Compound, Symmetry, System, Functional, Remark, Result
orthorhombic CuPdPtCr, No. 22, -, GGA-PBEsol, -, net moment 0.64 μB/atom
hexagonal Hf₄AsGeN₂, No. 187, -, GGA-PBEsol, -, bulk modulus 187 GPa
Pb4SSe2Te, C2/m, -, HISS, doubtful, hole mass (harmonic mean over directions) 0.133 m_e
trigonal ZnAu₂LaSi₂, No. 164, -, HSE, -, calculated band gap 0.00 eV
tetragonal Ru₂YGeSi, No. 107, -, HSE, -, energy of formation -0.96 eV/atom
TiS2, P42/mnm, -, HSE, -, lowest optical phonon at the zone centre (negative if imaginary) -73.42 cm⁻¹
monoclinic Li₂TeIBr₅, No. 8, -2% uniaxial strain along [100], rVV10, -, lowest optical phonon at the zone centre (negative if imaginary) 57.77 cm⁻¹
orthorhombic Rh₃AsP, No. 24, -, BEEF-vdW, -, density of states within about 0.2 eV of the Fermi level 0.530 states/eV per atom